First-principles data

r2SCAN predicts that an In atom (neighbours O at 2.03, 2.11 and 2.18 Å; H at 1.77 Å; nearest metal In at 3.06 Å; 1.77 Å from the defect) at an O vacancy with one H 2.5 Å away (charge 0; as H on metal; the missing O was bonded to 3 In; the metals nearest to the vacant site are In at 2.1 Å, In at 2.1 Å, In at 2.2 Å, Zn at 2.9 Å and Ga at 3.5 Å) in non-crystalline InGaZnO4 formed by cooling at 3 kelvin per picosecond (remark: a learned potential made the glass; it may ionize in a larger cell; this form is never the stable one in HSE06) has a N_s↑ − N_s↓ in the atom's PAW sphere of 0.014 electrons, a p component of the local spin magnetization in the PAW sphere of 0.026 electrons and a net spin of d character in the atom's projector augmented-wave sphere of 0.010 electrons.

HSE06 gives the Ag-S pair (Ag_Zn–S_O) in zinc monoxide (ZnO) (most stable geometry for each charge state) (remark: not checked against measurements) a ΔE_form at ε_vol = -1.5% (hydrostatic), q = -1, E_F at VBM of 237 meV, a ΔE_form at ε_vol = +1.5% (hydrostatic), q = -1, E_F at VBM of -234 meV, a strain-induced shift in formation energy under -2% in-plane biaxial strain on (001), q = -1, E_F = E_VBM of 275 meV, a strain-induced shift in formation energy under +2% in-plane biaxial strain on (001), q = -1, E_F = E_VBM of -332 meV, a change in defect formation energy at -1% strain under uniaxial stress along [100] for charge state -1, most favorable orientation, Fermi level at the VBM of 19 meV and a change in defect formation energy at +1% strain under uniaxial stress along [100] for charge state -1, most favorable orientation, Fermi level at the VBM of -70 meV.

HISS + one-dimensional multiphonon theory with HSE06 coupling predicts that the Pt-C pair (Pt_Si–C_i) in elemental silicon (Si) (N↑ − N↓ equivalent to 1 μB at q = +1 and 0 μB at q = 0, higher-lying local minimum at q = +1) (remark: the same atoms are lower as another defect; the spin is unsure; from an extrapolated curve; such values missed their lab check badly, and real capture can be far faster) has a direct multiphonon hole capture cross-section at 300 K, charge state 0 of 2.5e-14 cm².

r2SCAN+rVV10 gives perovskite BaTiO3 where K substitutes for 4 Ba and Nb substitutes for 4 Ti, per 8 formula units (monoclinic Cc, single special quasirandom structure at zero stress, pseudocubic axes a ≤ b ≤ c) (remark: this method missed its lab check; the cell is polar, so this may be a frozen ferroelectric's response) a soft-mode frequency ω_s in the a direction of 97 cm⁻¹, a b-axis soft-mode frequency of 58 cm⁻¹, a frequency of the c-polarised soft phonon of 58 cm⁻¹, a ratio of the soft-mode dielectric strength to the ionic permittivity along a of 0.19, a b-axis soft-mode contribution normalized to the b-axis ionic dielectric constant of 0.45 and a fraction of the c-axis ionic permittivity due to the soft mode of 0.45.

r2SCAN+rVV10//rev-vdW-DF2 gives the bond-breaking step that turns adsorbed CHOH into adsorbed COH plus hydrogen adatom on Hf/N-terminated HfN(100) (remark: the same calculation in rev-vdW-DF2 missed its lab check) an activation energy from the adsorbed reactant of 1.23 eV.

HSE06 gives the Ga-H pair (Ga_Al–H_i) in theta-aluminum(III) oxide (charge 0, spin 1/2, on the Al site with 4 O at a mean 1.77 Å, about C1 symmetry, nucleus: O with 1 Ga at 1.89 Å and 3 Al at 1.93 to 1.98 Å, 2.28 Å from the atom with the most spin) (remark: this charge is never the stable one) an isotropic ¹⁷O hyperfine constant A_iso of -32.5 MHz, an anisotropic ¹⁷O hyperfine coupling constant b (A∥ = a + 2b) of -6.49 MHz, a quadrupolar coupling constant χ of oxygen-17 of -2.25 MHz, an EFG asymmetry parameter η of 0.05, a spin-up minus spin-down electron count in the atom's Voronoi cell of 0.036 electrons and a N_s↑ − N_s↓ in the atom's PAW sphere of 0.004 electrons.

rev-vdW-DF2//r2SCAN+rVV10 predicts that the etch step (*NH)SiF3 + HCl(g) → *NH2 + SiClF3(g) (HCl breaking the last Si-N back bond) on low-cristobalite SiO2(101) carrying 4.9 single silanol (≡Si–OH) sites per nm² (periodic slab with a lateral area of 1.63 nm²) (remark: r2SCAN+rVV10 missed its lab check on barriers; a higher saddle may lie on the way; the reference surface relaxed to a lower form; the saddle covers only a later part of the step; the saddle covers only part of the step) has a backward activation energy E_a,b (adsorbed products as reference) of 0.13 eV.

DD-RSH-CAM predicts that interstitial Mn in MgAl2O4 spinel (Fd-3m) (remark: a lower state may be missing; less sure for a partly filled d or f shell; the host's gap may be too wide; this method missed its lab check) has a trap level E_t − E_v (+3/+4) of 1.37 eV, a trap depth E_c − E_t (+3/+4) of 7.87 eV, a trap level E_t − E_v (+2/+3) of 2.77 eV, a trap depth E_c − E_t (+2/+3) of 6.46 eV, a trap level E_t − E_v (+1/+2) of 7.89 eV and a trap depth E_c − E_t (+1/+2) of 1.35 eV.